(000-1) surface of InN, hydrogen-terminated away from the reaction site, reaction C2H5* → C2H5(g) (desorption of a radical) at a surface N atom, H-covered to 0.75 monolayer, next to an H-covered N, 1.30 nm² periodic surface cell | r2SCAN+rVV10 | length of the N-C bond before it breaks 1.49 angstrom